Calculated properties

Compound & System & Functional & Energy of occupied surface states above the valence band maximum [eV] & Direction-averaged surface stress (tensile positive) [N/m] \\
\hline
orthorhombic AGS(100) & S-terminated, with Ag beneath & r2SCAN meta-GGA & 0.19 & 0.5 \\